Q: What does LDA give for SnGeBi4Te8 [P2/m] (remark: doubtful: it includes the strain energy of another functional's geometry)?
A: The formation energy is -0.2 eV/atom.

Q: What does HSE06 give for a neutral tellurium-site vacancy (V_Te) (site 4 of 4) in TaMo2Se2Te4 [P3m1] (cell size N_atoms = 36) (remark: doubtful: the cells may differ in a second way, such as a distortion that only some of them made, so their differences needn't come from the stated change)?
A: The density of states within about 0.4 eV of the Fermi level is 0.280 states/eV per atom.